DFT results

Task: estimate the r2SCAN+rVV10 result for Ar/h-BN (one atom on a free-standing monolayer with a single B vacancy) (remark: r2SCAN+rVV10 missed its lab check on the few such cases measured).
Answer: ΔE (free gas → permeation TS) 5.37 eV, physisorption energy (negative if bound) -0.101 eV and penetration barrier relative to the physisorption minimum 5.47 eV

Task: estimate the HSE06-D3(BJ) on r2SCAN+rVV10 geometries result for one Ne atom on free-standing monolayer 1H-WSe2 with two Se vacancies, one in each face and as close as they can be (remark: r2SCAN+rVV10 missed its lab check on the few such cases measured; bonds of the sheet break open; new bonds form within the sheet; partly strain, at r2SCAN+rVV10's lattice constant).
Answer: ΔE (free gas → permeation TS) 4.69 eV and penetration barrier relative to the physisorption minimum 4.75 eV

Q: What does r2SCAN+rVV10 give for one O2 molecule on free-standing monolayer 1H-WS2 with two S vacancies, one in each face and as close as they can be (remark: r2SCAN+rVV10 missed its lab check on the few such cases measured; one such state, which may not be the lowest)?
A: The energy relative to the free gas (dissociated and chemisorbed) is -8.99 eV.

Task: estimate the rev-vdW-DF2 on r2SCAN+rVV10 geometries result for one He atom on free-standing pristine monolayer 1T-PtSe2 (remark: r2SCAN+rVV10 missed its lab check on the few such cases measured; bonds of the sheet break open; partly strain, at r2SCAN+rVV10's lattice constant).
Answer: ΔE (free gas → permeation TS) 4.03 eV and penetration barrier relative to the physisorption minimum 4.05 eV

Task: estimate the HSE06-D3(BJ) on r2SCAN+rVV10 geometries result for one Ne atom on free-standing graphene with a six-atom hole (one ring) whose 6 rim atoms each carry one H (remark: r2SCAN+rVV10 missed its lab check on the few such cases measured; partly strain, at r2SCAN+rVV10's lattice constant).
Answer: ΔE (free gas → permeation TS) 0.88 eV and penetration barrier relative to the physisorption minimum 0.92 eV

Task: estimate the rev-vdW-DF2 on r2SCAN+rVV10 geometries result for one Ne atom on free-standing monolayer 1T-HfS2 with one S vacancy in the upper face (remark: r2SCAN+rVV10 missed its lab check on the few such cases measured; partly strain, at r2SCAN+rVV10's lattice constant).
Answer: ΔE (free gas → permeation TS) 3.49 eV and barrier to pass through the sheet from its physisorption well on the upper side 3.55 eV

Q: What does rev-vdW-DF2 on r2SCAN+rVV10 geometries give for one He atom on free-standing graphene with a divacancy whose 4 rim atoms are replaced by N (remark: r2SCAN+rVV10 missed its lab check on the few such cases measured; partly strain, at r2SCAN+rVV10's lattice constant)?
A: The ΔE (free gas → permeation TS) is 1.66 eV and the penetration barrier relative to the physisorption minimum is 1.69 eV.

Q: What does HSE06-D3(BJ) on r2SCAN+rVV10 geometries give for a lone H₂S molecule on a substrate-free, pristine SiO₂ sheet with the hexagonal bilayer structure (remark: r2SCAN+rVV10 missed its lab check on the few such cases measured; partly strain, at r2SCAN+rVV10's lattice constant)?
A: The ΔE (free gas → permeation TS) is 2.02 eV, the penetration barrier relative to the physisorption minimum is 2.23 eV and the ΔE‡ (in-pore well → highest point of the path through) is 1.64 eV.

Task: estimate the r2SCAN+rVV10 result for one Xe atom on free-standing graphene with a six-atom hole (one ring) whose 6 rim atoms each carry one H (remark: r2SCAN+rVV10 missed its lab check on the few such cases measured).
Answer: ΔE (free gas → permeation TS) 4.20 eV, physisorption energy (negative if bound) -0.208 eV and penetration barrier relative to the physisorption minimum 4.40 eV

Task: estimate the HSE06-D3(BJ) on r2SCAN+rVV10 geometries result for one N2 molecule on free-standing monolayer h-BN with a ten-atom hole (two fused rings) whose 8 rim atoms each carry one H (the relaxed defect's two sides differ, and one is called the upper) (remark: r2SCAN+rVV10 missed its lab check on the few such cases measured; partly strain, at r2SCAN+rVV10's lattice constant).
Answer: ΔE (free gas → permeation TS) 0.308 eV and barrier to pass through the sheet from its physisorption well on the upper side 0.42 eV

Q: What does r2SCAN+rVV10 give for an isolated Cl₂ molecule on unsupported graphene with a V_10 pore (two fused hexagons removed) terminated by 8 H atoms, one per edge atom (remark: r2SCAN+rVV10 missed its lab check on the few such cases measured; Cl comes free of the sheet; one such state, which may not be the lowest)?
A: The energy relative to the free gas (dissociated) is -1.12 eV.

Q: What does r2SCAN+rVV10 give for an isolated Ar atom on free-standing pristine single-layer 1H-WS₂ (remark: r2SCAN+rVV10 missed its lab check on the few such cases measured)?
A: The ΔE (free gas → permeation TS) is 14.49 eV, the physisorption energy (negative if bound) is -0.093 eV and the penetration barrier relative to the physisorption minimum is 14.58 eV.

Task: estimate the rev-vdW-DF2 on r2SCAN+rVV10 geometries result for one H2O molecule on free-standing pristine monolayer InSe (remark: r2SCAN+rVV10 missed its lab check on the few such cases measured; an electronic state is unsure).
Answer: E_ads at the in-pore minimum (free-gas reference, negative if exothermic) 0.94 eV

Q: What does rev-vdW-DF2 on r2SCAN+rVV10 geometries give for Ne/h-BN (one atom on a free-standing monolayer with a single N vacancy) (the relaxed defect's two sides differ, and one is called the upper) (remark: r2SCAN+rVV10 missed its lab check on the few such cases measured; partly strain, at r2SCAN+rVV10's lattice constant)?
A: The ΔE (free gas → permeation TS) is 5.94 eV and the barrier to pass through the sheet from its physisorption well on the upper side is 5.98 eV.

Q: What does RPBE-D3(0) on r2SCAN+rVV10 geometries give for one He atom on free-standing monolayer 1H-WS2 with two S vacancies, one in each face and as close as they can be (remark: r2SCAN+rVV10 missed its lab check on the few such cases measured; bonds of the sheet break open; partly strain, at r2SCAN+rVV10's lattice constant)?
A: The ΔE (free gas → permeation TS) is 4.93 eV and the penetration barrier relative to the physisorption minimum is 4.97 eV.

Task: estimate the RPBE-D3(0) on r2SCAN+rVV10 geometries result for an isolated He atom on free-standing pristine single-layer 1H-MoS₂ (remark: r2SCAN+rVV10 missed its lab check on the few such cases measured; partly strain, at r2SCAN+rVV10's lattice constant).
Answer: ΔE (free gas → permeation TS) 5.52 eV and penetration barrier relative to the physisorption minimum 5.54 eV

Task: estimate the RPBE-D3(0) on r2SCAN+rVV10 geometries result for one He atom on free-standing monolayer h-BN with a ten-atom hole (two fused rings) whose 8 rim atoms each carry one H (the relaxed defect's two sides differ, and one is called the upper) (remark: r2SCAN+rVV10 missed its lab check on the few such cases measured; partly strain, at r2SCAN+rVV10's lattice constant; only a gas that has settled in a well meets a barrier).
Answer: ΔE (free gas → permeation TS) -0.035 eV

Q: What does r2SCAN+rVV10 give for one N2 molecule on free-standing monolayer 1H-MoS2 with one Mo vacancy (remark: r2SCAN+rVV10 missed its lab check on the few such cases measured; the gas bonds to the opening on its way, and may stay there)?
A: The ΔE (free gas → permeation TS) is 3.38 eV and the penetration barrier relative to the physisorption minimum is 3.48 eV.

Task: estimate the HSE06-D3(BJ) on r2SCAN+rVV10 geometries result for one H2 molecule on free-standing monolayer 1H-WSe2 with two Se vacancies, one in each face and as close as they can be (remark: r2SCAN+rVV10 missed its lab check on the few such cases measured; one such state, which may not be the lowest).
Answer: energy relative to the free gas (dissociated and chemisorbed) -0.75 eV